Computed values

* missing O atom near the interface of an Al₂O₃ film on Al₀.₂₅Ga₀.₇₅N(0001), 3.1 Å deep in a-Al₂O₃ on Ga-face Al₀.₂₅Ga₀.₇₅N (0001), interface 1, 3 Al neighbours: HSE06 (remark: one site in one model) total spin magnetization in charge state +2 0.00 μ_B, R_min(Al-Al) across the vacancy (charge +2) 3.95 Å
* clean (101̄0) surface of AlN, etch step *AlCl2 + Cl2(g) → *AlCl2-Cl + Cl (on 1 Al and 1 N), where Cl is shared with Al (Cl2 splitting its Cl-Cl bond; once the site has reacted with 2 Cl2), 0.93 nm² supercell: rev-vdW-DF2//r2SCAN+rVV10 (remark: not checked against measurements; a barrierless path may exist; a higher saddle may lie on the way; a lower path may exist; other bonds change too; the product is barely a minimum; the product isn't quite the equation's; the saddle covers only a later part of the step; the saddle covers only part of the step) reverse barrier 0.00 eV
* hydroxylated m-HfO₂(1̄11), OH_t = 2.3 nm⁻² and OH_br = 2.3 nm⁻² (t = terminal, br = bridging), reaction Ni(CO)4 → Ni(CO)3* + CO (neutral ligand's displacement), 1.31 nm² supercell: r2SCAN+rVV10 d(Ni–O) at the TS (bond formed) 2.49 Å, d(Ni–C) at the TS (bond cleaved) 2.07 Å, lower-bound estimate of the transition structure's imaginary frequency 110 cm^-1
* heterobilayer with SnSe₂ on top of polar CuBiP₂Se₆, supercell √3×√3 over 1×1, rotated 30°, polar layer adapted to fit, change from the polar dipole pointing away from SnSe₂ to pointing toward SnSe₂: HSE06 on r2SCAN+rVV10 geometries (remark: not checked against measurements) change in the valence band discontinuity ΔE_v (SnSe₂ minus polar layer) -0.216 eV, change in the atom-averaged electrostatic potential difference V(SnSe₂) − V(polar layer) 0.251 V
* HfO₂-on-SiO₂ double layer on Si(110), Si dangling bond (backed by three Si, a centre of the Pb family) with added F near the interface, 0.9 Å below the upper SiO₂/Si(110) interface (interface 1), in the Si: HISS (remark: one site in one model; shallow levels aren't counted; a lower structure may be missing) most stable charge state over the full Si bandgap 0.00 e
* Mn substituting for Cu at the Σ5 (310)[001] symmetric tilt grain boundary in θ-CuAl2, with 1.1 solute atoms per square nanometre: PBEsol (remark: not checked against measurements; may include another fault beside the boundary; the solute's site lies off the boundary plane) segregation energy from the same sort of site in bulk CuAl₂ (negative if bound) at the most stable site 0.02 eV
* low-cristobalite SiO₂(101) (single-silanol coverage: 4.9 nm⁻²), band of the symmetric Hf-O stretch of O bonded to two Hf (mixed with the Hf-N stretch of N bonded to two C and Hf; Hf-O stretch of OH bonded to two Hf; one mode per cell) at the reacting site after the step Hf-O-H* + Hf(NMe2)4 → Hf-O-Hf(NMe2)3* + HNMe2 (earlier: HfCl4 binds at O-H and loses Cl as HCl, then H2O replaces the grafted group's Cl with OH, releasing HCl (three times)), 1.6 nm² surface cell: rev-vdW-DF2 (remark: not checked against measurements; the product may have lower forms) IR band intensity per simulation cell (electric field along the surface normal) 0.6 km/mol
* a-In-Zn-O (cation ratio In:Zn = 5:1), In atom (bonded to 5 O; 2.91 Å from the defect) at interstitial H (charge -1; as a hydroxyl; nearest metals In at 2.5 Å, In at 2.6 Å, In at 2.6 Å, In at 2.8 Å and In at 2.9 Å): HSE06 on r2SCAN geometries (remark: such values missed their lab check, which had only other elements; a learned potential made the glass; it may ionize in a larger cell; metals trap two of the electrons, and in HSE06 such forms are almost never as stable as charge +1) ¹¹⁵In C_Q 207 MHz
* 4H-SiC, defect pair of N at the C position and S at the C position, ground-state structure at each charge state q: DD-r2SCAN (remark: not checked against measurements) minimum eigenvalue of the elastic dipole tensor P(q = +1), electron chemical potential at the VBM (positive for a defect that expands the host) 4.4 eV, median eigenvalue of P_ij for q = +1 and E_F = E_v (positive = lattice expansion) 13.3 eV, largest principal elastic dipole component, q = +1, Fermi level referenced to and set at the VBM (positive sign for lattice dilation) 21.8 eV
* insertion CuI(g) + SiCl₂(g) → Cu(SiCl₂I)(g): ωB97X-D3(BJ) TS entropy at 298 K and 1 bar relative to separated reactants (singlet pathway, step 2 of 2) -162.4 J/(mol K), zero-point energy contribution to the transition-state enthalpy relative to the separated reactants (singlet pathway, step 2 of 2) 4.2 kJ mol⁻¹
* MFM capacitor at V = 0 (film: Pca21 HfO₂ (001), both electrodes: TiN (111) with Ti termination), 8 cation planes thick, rock-salt TiN strained to fit the film, abrupt single-domain model, polarization counted from cubic fluorite, with 1/2 O added for each outermost cation at its top interface, polarized away from the top interface: LDA on r2SCAN+rVV10 geometries (remark: the same calculation in HSE06 missed its lab check) φ_Bn at the interface where P points from the electrode into the film 0.79 eV, n-type SBH (polarization into the interface) 1.10 eV, φ_Bp at the interface where P points from the electrode into the film 3.53 eV, hole Schottky barrier height with polarization pointing toward the interface 3.21 eV
* CH2CHNCH2 adsorbed on Al-terminated Ni2Al3(10-11): rev-vdW-DF2 adsorption-induced change in zero-point energy 0.06 eV, net atoms-in-molecules (AIM) charge of the adsorbate -1.59 e, adsorption-induced work function change at a coverage of one adsorbate per 1.21 nm² -0.17 eV, highest-frequency harmonic mode of the adsorbate 3054 cm^-1
* TaSi2 (space group P6222), Os migration by the interstitial mechanism: PBEsol on r2SCAN geometries (remark: not checked against measurements) E_m along [001] 2.01 eV, E_m (3D) 2.14 eV, solution energy at the highest saddle point, relative to bulk Os 5.59 eV
* alpha-Al₂O₃, defect pair of F at the O position and Zn at the Al position, charge -1, spin 1/2, about C1 symmetry, nucleus: O with 4 Al at 1.85 to 2.02 Å, 3.1 Å from the atom with the most spin: PBEsol on HSE06 geometries (remark: this charge is never the stable one) ¹⁷O A_iso -106 MHz, ¹⁷O anisotropic hfi parameter (A∥ − a)/2 -5.44 MHz, nuclear quadrupole coupling constant of ¹⁷O 2.51 MHz, local spin population from Voronoi analysis 0.063 electrons
* vacancy-compensated Ba-doped Pca2₁ Hf₀.₅Zr₀.₅O₂, Ba on 6.25% of cation sites and vacancies on 3.12% of O sites, (111)-oriented film at 0% epitaxial strain, biaxial, one Hf₁₅Zr₁₅Ba₂O₆₂ special quasirandom structure, uniform switching through the Pbcm phase, oxygen ions passing through the cation planes: HSE06 on r2SCAN+rVV10 geometries computed band gap (at the transition state) 5.10 eV
* amorphous indium gallium zinc oxide with an atomic ratio of In:Ga:Zn = 1:1:4, O atom (of a hydroxyl; neighbours Ga at 1.87 Å (which has 4 O), Ga at 1.94 Å (5 O); H at 0.990 Å; 0.99 Å from the defect) at interstitial H (charge +1; as a hydroxyl; nearest metals Zn at 2.3 Å, Ga at 2.4 Å, Zn at 2.5 Å, Ga at 2.6 Å and Zn at 3.1 Å): r2SCAN ΔSCF (remark: a learned potential made the glass; includes a lasting rearrangement of the glass; without the cell's charged background, about 0.2 eV higher per unit of positive charge) O 1s core-level binding energy shift relative to the O average in the defect-free film 1.66 eV
* oxygen vacancy (V_O) in amorphous indium gallium zinc oxide with In:Ga:Zn = 2:3:1, mean over 5 sites with 2 In + 1 Ga + 1 Zn around the O site, Fermi level at the conduction band minimum, against ½O2: HSE06 (remark: a learned potential made the glass; not checked against measurements) formation energy of the defect in the +2 charge state 2.89 eV
* cubic ScAl (space group #221), free-standing wire, 0.64 nm across and running along [110],, modeled as a periodic Al₄Sc₄ cell of 8 atoms: r2SCAN (remark: this method missed its lab check on elements' work functions; magnetic here, unlike the bulk, perhaps spuriously) work function Φ 3.22 eV
* the transition state of the gas-phase protolysis Ir(CH2CHCHCH2)Cp + N2H4 → Ir(CH2CHCHCH2)(NH2NH) + CpH, singlet path: ωB97X-D3(BJ) r(Ir–C) for the bond being broken 2.37 Å, Ir–C Mayer BO (bond being broken) 0.84, r(H–N) for the bond being broken 1.30 Å, H–N Mayer BO (bond being broken) 0.37, Ir···N separation in the nascent bond 2.08 Å, Mayer bond order (MBO) of the Ir–N bond being formed 0.95
* amorphous Ni72Al18C10, melt-quenched, begun with parallel moments: r2SCAN on PBEsol geometries (remark: some light atoms bonded to each other; this functional tends to overestimate metals' moments; a learned potential made the glass) mean local moment magnitude 0.04 μ_B, maximum on-site moment magnitude 0.41 μ_B
* cubic CoSi (space group #198), isolated 1.75 nm thick (100) slab, 32-atomic-layer slab, both sides Co/Si-terminated and cleaved 0.87 Å above the next Co/Si plane, top side covered by an ordered N overlayer (5.2 atoms nm⁻²), at 300 K, current parallel to the more conductive in-plane <100> axis: r2SCAN (remark: not checked against measurements; magnetic here, unlike the bulk, perhaps spuriously; functionals differ widely on its moments) Sharvin conductance per unit width 3.14 G₀/nm, specific ballistic conductance G_b/A 0.139 ×10¹⁵ S/m², ballistic conductance per unit area relative to bulk 2.11, conductivity ratio σ/σ_bulk assuming equal, constant relaxation times 2.21, ratio of majority-spin to total ballistic conductance 58 %, G_bal/G_bal,clean along the same crystal direction 0.712
* gaseous GaH(NH2), name: amidohydridogallium: G0W0@ωB97X-D3(BJ)//ωB97X-D3(BJ) (remark: not checked against measurements) ionisation energy of occupied level 1, counted from the highest, degenerate levels grouped 8.0 eV, ionisation energy of occupied level 2, counted from the highest, degenerate levels grouped 9.9 eV, ionisation energy of occupied level 3, counted from the highest, degenerate levels grouped 11.6 eV, ionisation energy of occupied level 4, counted from the highest, degenerate levels grouped 12.3 eV, ionisation energy of occupied level 5, counted from the highest, degenerate levels grouped 15.0 eV, ionisation energy of occupied level 6, counted from the highest, degenerate levels grouped 15.5 eV
* rearranged configuration of clean monoclinic ZrO₂(001) after F-for-O substitution (0.9 O nm⁻², 2 F per O), 1.07 nm² supercell: r2SCAN+rVV10 (remark: a rebuilt layer, which a real surface needn't reach) mean Bader charge of added F bonded to 2 Zr -0.78 e, d(F-Zr), mean for added F bonded to 2 Zr 2.195 Å
* single W atom adsorbed on a pseudomorphic Ru bilayer on Ir(111): r2SCAN+rVV10 (remark: the program warned about an electronic state; the added element's arrangement is assumed) nearest-neighbour distance to Ru at the saddle point for the most facile hop 2.26 Å, vertical distance above the clean surface's outermost atom at the saddle of the minimum-barrier hop 1.65 Å, q_Bader at the saddle point of the easiest hop 0.46 e, adatom spin moment magnitude (Hirshfeld) at the lowest-barrier hopping saddle point 0.00 μ_B
* hexagonal MoP (space group #187), isolated 1.13 nm thick (112̄0) slab, slab of 7 atomic layers, ordered F adlayer (5.6 atoms/nm²) on the top surface: RPBE on rescaled r2SCAN geometries (remark: not checked against measurements) surface binding energy per adsorbed F atom with respect to ½ F₂ (negative if favourable, not ZPE-corrected) -3.86 eV
* CH₂CHCH/RhAl(110) adsorption system (Al/Rh-terminated, 5.9 AlCl/nm² preadsorbed), supercell area of 1.01 nm²: RPBE//rev-vdW-DF2 (remark: the same calculation in rev-vdW-DF2 missed its lab check on clean surfaces; an adsorbed state may be short-lived) formation energy relative to CH₄(g) and H₂(g) 5.70 eV, shift in adsorption energy vs. the clean surface (positive if weaker) 1.40 eV
* gas-phase dissociative ionization e⁻ + SiF3(NMe2) → SiF3 + NMe2⁺ (rearranged) + 2 e⁻: PBE0-D3(BJ)//ωB97X-D3(BJ) (remark: not checked against measurements) thermochemical threshold at 0 K 10.20 eV
* orthorhombic TiSi₂ (space group #70), random distribution of Nb on the Ti sublattice, c = 6.2/100 per lattice site, or 19% relative to Ti sites only: r2SCAN on PBEsol geometries approximate percentage of the projected density of states at E_F on Ti atoms 70 %, approximate percentage of the projected density of states at E_F on Si atoms 17 %, approximate percentage of the projected density of states at E_F on Nb atoms 12 %
* tetragonal phase of HfO₂ (space group P42/nmc) with N and H substituted on 1.56% and 1.56% of the anion sites, respectively, unstrained Hf₃₂O₆₂NH supercell: r2SCAN+rVV10 ECN of H 2.9, mean bond length around H 2.132 Å
* thermal ALD of Rh on Rh(100) from Rh(CH2CHCH2)(CO)2, then HCOOH, doses: 10 Pa for 2 s then 100 Pa for 10 s, with 5 s purges: a mean-field microkinetic model on optB88-vdW//rev-vdW-DF2 (worse than guessing on published processes) (remark: this model missed its lab check; the model has no sink for the precursor's carbon, so any that stays limits growth; saturation is unsure, as dense layers rebuild the surface; self-limited growth, with solid C favoured; the cycles swing, perhaps falsely, and their mean is taken) net Rh deposition per ALD cycle at 400 °C 1.1 atoms/nm²
* hexagonal WC (space group #187), vacancy-mediated Ga diffusion, substituting for C, as a complex with a vacant C site: RPBE on r2SCAN geometries (remark: not checked against measurements; activation energies built on it missed their lab check) migration barrier within the (001) plane 3.14 eV, upper bound on the 3D migration barrier 5.58 eV, highest transition-state energy among the impurity hops, referenced to the ground-state impurity–vacancy complex 1.96 eV
* a-In-Ga-O (cation ratio In:Ga = 1:2), O atom (bonded to 3 Ga; 2.71 Å from the defect) at interstitial H (charge -1; as H on metal; nearest metals Ga at 1.6 Å, In at 2.5 Å, Ga at 2.7 Å, Ga at 2.8 Å and In at 3.5 Å): r2SCAN (remark: not checked against measurements; a learned potential made the glass; usually not the lowest form at this charge; includes a lasting rearrangement of the glass; without the cell's charged background, about 0.2 eV higher per unit of positive charge; with the core hole its sign may differ) initial-state O 1s binding energy relative to the average for oxygen in the defect-free film -0.47 eV, initial-state contribution to the O 1s binding energy shift, referenced to the same atom with no defect present -0.07 eV